Calculated properties

## InAl3As4 (P-43m, No. 215), sulfur dopant on an arsenic site (SAs), chemically ordered alloy, growth conditions giving the lowest formation energy, Δμ(S) = -1.71 eV, Δμ(As) = -0.7 eV with respect to elemental S and As
r2SCAN with HSE06 band edges results
remark: not checked against measurements
defect formation energy at the valence band maximum (q = +1): -0.48 eV
defect formation energy at the valence band maximum (q = -1): 3.67 eV
energy of defect formation with the Fermi level at the gap centre: 0.59 eV

## YAG (Y3Al5O12) (Ia-3d, No. 230), copper dopant on an aluminum site (CuAl), site 16a, first shell 6 × O at 1.92 Å on average, in the dopant's best-case growth limit, with Cu at -0.47 eV and Al at -6.85 eV versus their elemental reference phases
r2SCAN with HSE06 band edges results
remark: not checked against measurements
defect formation energy at the valence band maximum (q = +2): -0.58 eV
defect formation energy at the valence band maximum (q = +1): -0.01 eV
defect formation energy at the valence band maximum (q = 0): 0.98 eV
defect formation energy at the valence band maximum (q = -1): 4.02 eV
defect formation energy at the valence band maximum (q = -2): 9.11 eV
energy of defect formation with the Fermi level at the gap centre: 0.89 eV

## MgZn7Se8 (F-43m, No. 216), nitrogen dopant on a selenium site (NSe), ordered alloy, 16e, first shell 3 Zn and 1 Mg at 2.47 Å on average, optimal growth conditions for the defect, Δμ_N = -1.03 eV, Δμ_Se = -1.7 eV (elemental reference)
r2SCAN with HSE06 band edges results
remark: the defect may not keep this charge in a larger cell; not checked against measurements
defect formation energy at the valence band maximum (q = +2): 3.47 eV

## BiSbTe3 (P2/m, No. 10), interstitial oxygen atom (O_i), ordered alloy, under the most favorable growth conditions for the defect, Δμ_O = -2.2 eV relative to the elemental phase
r2SCAN+rVV10 with HSE06 band edges results
remark: an unsure finite-size correction; a lower state may be missing; not checked against measurements
defect formation energy at the valence band maximum (q = 0): 1.48 eV
defect formation energy at the valence band maximum (q = -2): 2.01 eV
energy of defect formation with the Fermi level at the gap centre: 1.40 eV

## luzonite Ga3AlAs4 (P-43m), vanadium (V, which isn't a vacancy) on Al's site, an ordered alloy, in the growth that favours it most, with chemical potentials relative to the elements of -0.57 eV for V and -0.49 eV for Al
r2SCAN with HSE06 band edges results
remark: the defect may not keep this charge in a larger cell; not checked against measurements
defect formation energy at the valence band maximum (q = -2): 4.86 eV

## Al2SbAs (P-4m2), interstitial N, an ordered alloy, in the growth that favours it most, with chemical potentials relative to the elements of -2.87 eV for N
r2SCAN+rVV10 with HSE06 band edges results
remark: a lower state may be missing; not checked against measurements
defect formation energy at the valence band maximum (q = +1): 3.52 eV
defect formation energy at the valence band maximum (q = 0): 3.87 eV
defect formation energy at the valence band maximum (q = -1): 5.37 eV
defect formation energy at the valence band maximum (q = -2): 5.73 eV
defect formation energy at the valence band maximum (q = -3): 6.83 eV
energy of defect formation with the Fermi level at the gap centre: 3.87 eV

## MgZnSe2 (P-4m2, No. 115), yttrium dopant on a magnesium site (YMg), chemically ordered alloy, growth conditions giving the lowest formation energy, Δμ(Y) = -3 eV, Δμ(Mg) = -1.29 eV with respect to elemental Y and Mg
r2SCAN+rVV10 with HSE06 band edges results
remark: not checked against measurements
defect formation energy at the valence band maximum (q = +1): -0.68 eV
defect formation energy at the valence band maximum (q = -1): 5.41 eV
energy of defect formation with the Fermi level at the gap centre: 0.80 eV

## HfSiO4 (I41/amd, No. 141), carbon dopant on an oxygen site (CO), optimal growth conditions for doping, C at 0 eV and O at -4.36 eV on a chemical-potential scale where the pure elements are 0
r2SCAN with HSE06 band edges results
remark: not checked against measurements
defect formation energy at the valence band maximum (q = +1): 1.95 eV

## zinc-blende ZnS, interstitial chromium atom (Cr_i), growth conditions chosen to minimise the dopant's formation energy, Cr chemical potential -0.06 eV referenced to the element
r2SCAN with HSE06 band edges results
remark: a lower state may be missing; the defect may not keep this charge in a larger cell; an unsure finite-size correction; not checked against measurements
defect formation energy at the valence band maximum (q = +4): 0.11 eV

## rhombohedral Bi2Se3 (R-3m, No. 166), chromium dopant on a bismuth site (CrBi), optimal growth conditions for doping, Cr at -1.02 eV and Bi at 0 eV on a chemical-potential scale where the pure elements are 0
r2SCAN+rVV10 with HSE06 band edges results
remark: not checked against measurements
defect formation energy at the valence band maximum (q = 0): 0.59 eV
energy of defect formation with the Fermi level at the gap centre: 0.59 eV

## galena (PbS), barium dopant on a lead site (BaPb), optimal growth conditions for doping, Ba at -3.55 eV and Pb at 0 eV on a chemical-potential scale where the pure elements are 0
r2SCAN+rVV10 with HSE06 band edges results
remark: not checked against measurements
defect formation energy at the valence band maximum (q = 0): 0.13 eV
energy of defect formation with the Fermi level at the gap centre: 0.13 eV

## GaAlSb2 (P-4m2), Ti on Al's site, an ordered alloy, in the growth that favours it most, with chemical potentials relative to the elements of -1.04 eV for Ti and -0.31 eV for Al
r2SCAN+rVV10 with HSE06 band edges results
remark: not checked against measurements
defect formation energy at the valence band maximum (q = +1): 1.39 eV
defect formation energy at the valence band maximum (q = 0): 1.70 eV
defect formation energy at the valence band maximum (q = -1): 2.56 eV
defect formation energy at the valence band maximum (q = -2): 4.49 eV
energy of defect formation with the Fermi level at the gap centre: 1.70 eV